{"compound": "Zr2O2TeS", "space_group": "P21", "system": "Br substituting for S, 1 in 4", "method": "PBEsol", "theoretical widest band gap in the vicinity of the Fermi level [eV]": 1.454, "theoretical occupied-unoccupied gap [eV]": 0.000}
{"compound": "MoSTe", "space_group": "R3m", "system": "sheet, 2 layers", "method": "LDA", "remark": "doubtful: the gap is so narrow that the bands may be crossed or inverted", "theoretical energy gap [eV]": 0.08}
{"compound": "Cu3Ni2", "space_group": "I4/mmm", "method": "SevenNet-l3i5 (machine-learned potential)", "average volume per atom [Å^3/atom]": 11.3}
{"compound": "BrClHf2N2", "space_group": "R3m", "system": "freestanding sheet, 3 layers", "method": "HSE03", "theoretical energy gap [eV]": 2.37}
{"compound": "NbO4W(010) surface", "space_group": "Cmmm", "system": "10.5 Å film", "method": "LDA", "remark": "doubtful: it includes the strain energy of another functional's geometry", "surface energy [J m-2]": 1.60}
{"compound": "Ga6SSe3Te2", "system": "freestanding sheet", "method": "PBEsol", "E_vac − E_CBM [eV]": 4.11}
{"compound": "CN2Ti2Zr", "space_group": "I4mm", "system": "P(N) (next to 2 Ti and 4 Zr), 1 in 10", "method": "LDA", "remark": "doubtful: it includes the strain energy of another functional's geometry", "substitution energy [eV]": 5.09}
{"compound": "2H-tantalum(IV) sulfide", "space_group": "P6_3/mmc", "method": "PBE+D3(BJ)", "a-axis lattice constant [Å]": 3.300, "cell length c [Å]": 11.74, "theoretical density [g cm⁻³]": 7.348, "⟨dNN⟩ [Å]": 2.467, "average interlayer spacing [Å]": 5.871, "expt.": "a = 3.315, c = 12.1 Å (2H(a)), density 6.86 g/cm³ (hexagonal)"}
{"compound": "AlAsGaIn2P3", "space_group": "P1", "method": "r2SCAN", "average distance d_avg from Al to the 4 nearest atoms [Å]": 2.407}
{"compound": "HfO6Si2", "space_group": "C2", "method": "PBEsol", "average distance d_avg from Si to the 4 nearest atoms [Å]": 1.630}
{"compound": "GeO8SiTi2", "space_group": "Immm", "method": "r2SCAN+D3(BJ)-ATM", "remark": "doubtful: it includes the strain energy of another functional's geometry", "formation energy per atom [eV per atom]": -2.83}
{"compound": "AgLiNb2O6", "space_group": "R3", "method": "PBE", "theoretical density [g cm⁻³]": 5.166, "⟨dNN⟩ [Å]": 1.975, "a-axis lattice constant [Å]": 5.351, "cell length c [Å]": 15.43, "average distance d_avg from Ag to the 6 nearest atoms [Å]": 2.457, "average distance d_avg from Li to the 6 nearest atoms [Å]": 2.344}
{"compound": "BiILaNa", "space_group": "P4/mmm", "system": "neutral V(I), 32-atom cell, from the pure elements", "method": "PBEsol+D3", "remark": "doubtful: it includes the strain energy of another functional's geometry", "ΔEf [eV]": 4.06}
{"compound": "3R-molybdenum(IV) sulfide", "space_group": "R3m", "system": "freestanding sheet, 3 layers", "method": "HSE06@PBE", "remark": "doubtful: the step to a band edge, which was taken from another method's bands, may not hold here", "E_vac − E_CBM [eV]": 3.83, "expt.": "MoS2 (P63/mmc): electron affinity 4 eV"}
{"compound": "InAl2As2Sb", "space_group": "Imm2", "system": "Pb substituting for Al (next to 4 As), 1 in 10", "method": "HSE03", "maximum local spin moment [μ_B]": 0.091}
{"compound": "half-Heusler GePtTi(110) surface", "space_group": "F-43m", "system": "12.5 Å film", "method": "rSCAN", "E_vac − E_CBM [eV]": 4.26}
{"compound": "NbP2Ta(010) surface", "space_group": "Pc", "system": "14.1 Å film", "method": "WC", "remark": "doubtful: it includes the strain energy of another functional's geometry", "surface energy [J m-2]": 2.66}
{"compound": "AlGaTe2", "space_group": "P3m1", "method": "r2SCAN+D3(BJ)", "a-axis lattice constant [Å]": 4.072, "cell length c [Å]": 34.31, "theoretical density [g cm⁻³]": 4.744, "⟨dNN⟩ [Å]": 2.570, "average interlayer spacing [Å]": 8.577}
{"compound": "Fe4Ni3PdPt4", "space_group": "P1", "method": "PBE", "net spin moment [μB per atom]": 1.29}
{"compound": "Ge2SiSn(11-20) surface", "space_group": "P3m1", "system": "6.1 Å film, hydrogen-capped", "method": "PBE", "remark": "doubtful: it includes the strain energy of another functional's geometry", "excess energy per unit surface area vs. the bulk and free H2 molecules [J m-2]": 0.297}
{"compound": "C3GeSi4", "space_group": "I-42m", "system": "P(C) (site 1 of 2), 1 in 12", "method": "PBE", "a-axis lattice constant [Å]": 4.781, "cell length c [Å]": 9.271, "doped-site bond distance d_avg, averaged over the 4 nearest neighbours [Å]": 2.260, "relative change in volume per atom [%]": 3.087}
{"compound": "AlInN2", "space_group": "P3m1", "system": "neutral V(In) (site 1 of 3), 36-atom cell, from the pure elements", "method": "r2SCAN", "ΔEf [eV]": 5.77}
{"compound": "quaternary Heusler CoFeRuSi(110) surface", "system": "8.0 Å film", "method": "LDA", "electronic DOS in a window of about ±0.2 eV centered on the Fermi energy [states/eV per atom]": 0.892, "spin polarization P close to the Fermi level [%]": -9.43, "maximum local spin moment [μ_B]": 2.736}
{"compound": "Cu2HgS4Sn", "space_group": "I-42m", "system": "neutral V(Sn), 32-atom cell, from the pure elements", "method": "PBEsol", "remark": "doubtful: it includes the strain energy of another functional's geometry", "ΔEf [eV]": 3.78}